[r²SCAN] Al₂BP₂As in I4̄m2, (100) surface plane, 3.6 Å thick film: ionization potential = 5.34 eV
[BEEF-vdW] BiSb₂GaSe₆ in Cm, isolated sheet, 1-layer slab (remark: doubtful): ionization potential = 5.79 eV
[GGA-PBEsol] RbLiHgF6 in P312, (11-20) surface, 8.1 Å film (remark: doubtful: the smearing may have much effect on the result): ionization potential = 7.62 eV
[HSE] Sr₂CdTeO₆ in C2/m, (010) surface plane, 8.6 Å thick film: ionization potential = 7.05 eV